Formula, System, Functional, Remark, Result
α-cristobalite SiO2(101) with 4.9 single silanols per nm², "band of the bend of OH bonded to Si (mixed with the Si-O stretch of OH bonded to Si; motion of the slab's own bonds; one mode per cell) at the reacting site before the step O-H* + Hf(MeCp)2Me(OMe) → O-Hf(MeCp)Me(OMe)* + MeCpH, 1.6 nm² cell", r2SCAN+rVV10, not checked against measurements, IR intensity per cell with the field normal to the surface 2.2 km/mol
"NH2/NH-terminated β-Si3N4(0001) (6.0 NH2 nm⁻², 6.0 NH nm⁻²)", "band of the Mo-N stretch of N bonded to two C and Mo (mixed with the skeletal bend at Mo bonded to four N; the higher in wavenumber of 2 such; one mode per cell) at the reacting site after the step N-H* + Mo(NtBu)2(NMe2)2 → N-Mo(NtBu)2(NMe2)* + HNMe2, 1.5 nm² surface cell", rev-vdW-DF2, not checked against measurements; the product may have lower forms, IR intensity per cell with the field normal to the surface 0.2 km/mol
2×1-reconstructed (100) face of silicon with one hydrogen atom chemisorbed on every dimer atom, "band of the symmetric C-H stretch of CH3 bonded to C (6 modes per cell) at the reacting site after the step Si-H* + Mo(NtBu)2(NMe2)2 → Si-Mo(NtBu)2(NMe2)* + HNMe2, 1.2 nm² surface cell", PBEsol, "not checked against measurements; the product may have lower forms; rough, from few k-points", IR band intensity per simulation cell (sum over both field directions parallel to the surface) 130 km/mol
amorphous InGaZnO4 with a surface OH density of 6.9 nm⁻², "band of the Ga-O stretch of O bonded to Ga and Zn (mixed with the motion of the slab's own bonds; Zn-O stretch of O bonded to Ga and Zn; one mode per cell) at the reacting site after the step O-H* + O-ZnEt* → (O)2Zn* + C2H6 (earlier: ZnEt2 binds at O-H and loses Et as C2H6), 1.2 nm² surface cell", PBEsol, "not checked against measurements; one small patch, and a learned potential made the glass; the product may have lower forms", IR intensity per cell with the field normal to the surface 21 km/mol